| Compound | System | Functional | Remark | Energy at the top of the minimum-energy path relative to the unreacted neutral site and isolated H$_2$ [eV] |
|---|---|---|---|---|
| near-interface V_O, amorphous Al$_2$O$_3$ on 1L MoS$_2$ | 6.2 Å into the amorphous Al2O3 from interface 1, total charge 0, reaction: the O vacancy + H2 → 2 H on its cations | HISS | one path at one site in one model; may include a change elsewhere in the stack; more than one step, with one saddle converged; not checked against measurements | 0.98 |
| V_O near the Al$_2$SiO$_5$/GaN(0001) interface | 1.1 Å into the amorphous Al2SiO5 from interface 2, the N face, (000-1), of GaN against Al2SiO5, total charge 0, reaction: among the atoms of the O vacancy + H2, a step that breaks Al-Si and H-H and forms Al-H, Al-H, Al-H, O-Si and Si-H | HSE06 | one path at one site in one model; a more direct path may be much lower; not checked against measurements | 2.12 |
| near-interface Hf-O bond (regular, non-defective) in the HfO$_2$/InAs(001) stack with the In-terminated substrate | 3.2 Å into the amorphous HfO2 from interface 1, the upper cation-terminated (001) face of InAs against HfO2, total charge 0, reaction: among the atoms of Hf-O + H2, a step that breaks In-O, In-O, O-Hf, O-Hf, Hf-O and H-H and forms In-O, In-H, O-Hf, O-H, O-Hf, Hf-O and Hf-O | HISS | one path at one site in one model; a more direct path may be much lower; not checked against measurements | 1.36 |
| near-interface O vacancy in HfSiO$_4$/Si(001) | 2.7 Å into the amorphous HfSiO4 from interface 1, the upper (001) face of Si against HfSiO4, total charge 0, reaction: the O vacancy + H2 → 2 H on its cations | HISS | one path at one site in one model; an end point may not be fully relaxed; more than one step, with one saddle converged; not checked against measurements | 0.89 |